Compound  System  Functional  Remark  Result
atomic N adsorbed on clean Ir(111)  coverage 0.98 per nm²  r2SCAN+rVV10  -  net atoms-in-molecules (Bader) charge on the adsorbate -0.79 e; work function shift upon adsorption 0.02 eV; adsorbate magnetic moment, Hirshfeld spin analysis, magnitude 0.00 Bohr magnetons
HfO$_{2}$/SiO$_{2}$ bilayer on (001) silicon  O atom (bonded to 1 Si at 1.71 Å and 3 Hf at 2.27 to 2.33 Å; 2.0 Å into the amorphous HfO2 from the SiO2/HfO2 interface nearest the channel's upper face) in a stack  r2SCAN ΔSCF on HSE06 geometries  atoms' shifts narrowly missed their lab check; one small model of the interface; includes this model's interface dipole  O 1s XPS chemical shift referenced to the mean line in the interior of the amorphous SiO$_{2}$ above the channel -0.30 eV
reaction SnCl$_{2}$I(g) + e⁻ → SnClI⁺(g) + Cl(g) + 2e⁻  -  ωB97M-V//ωB97X-D3(BJ)  not checked against measurements  E$_{th}$ (thermochemical, 0 K) 11.18 eV
amorphous Si$_{3}$N$_{4}$ with 4.3×10¹⁴ cm⁻² NH$_{2}$ and 4.3×10¹⁴ cm⁻² NH  inhibitor layer of octylphosphonic acid (bound by OctPO3H2 + NH2* → PC8H18O3* + NH3), 1.16 nm² cell  ωB97M-V//r2SCAN+rVV10  r2SCAN+rVV10 missed its lab check on layers' densities and losses; one patch of a glass that a learned potential made; the slab has a lower form  saturation coverage θ$_{sat}$ (filled until no sites remain or further molecules gain over 1.0 eV less than the first) 4.3 molecules per nm²
clean molybdenum (110) surface  reaction Mo(PhEt)2 → C16H19Mo* + H* (by C-H scission; Mo(PhEt)2 = bis(ethylbenzene)molybdenum) at a full inhibitor layer of bis(dimethylamino)dimethylsilane (bound by SiMe2(NMe2)2 → SiC6H17N2* + ½ H2; 2.0 per nm²), 1.54 nm² cell  r2SCAN+rVV10  not checked against measurements; a structure isn't fully relaxed; the inhibitors move aside, over an unknown barrier  transition-state energy referenced to the reactants at infinite separation 0.60 eV; transition-state destabilization by the inhibitor (positive if raised), inhibited minus uninhibited surface at their respective best sites 4.13 eV; reaction energy from the separated reactants to the adsorbed products -0.56 eV
gaseous TeI⁺  triplet, cation of: tellurium monoiodide  ωB97X-D3(BJ)  -  E$_{ZPE}$ 0.017 eV; harmonic vibrational frequency 280 cm^-1
the gas-phase reaction Sn(EtCp)2 → Sn(EtCp) + EtCp  -  r2SCAN-D4//PBE0-D3(BJ)  not checked against measurements  bond strength as the dissociation enthalpy at T = 298 K 245.4 kJ mol⁻¹
N_O in amorphous In-Ga-Zn-O (In:Ga:Zn = 2:3:1)  charge 0, with N bonded to Ga at 1.87 Å, In at 2.17 Å, In at 2.22 Å, Ga at 2.24 Å  r2SCAN  a learned potential made the glass  Bader charge q$_{Bader}$ of that N -1.22 e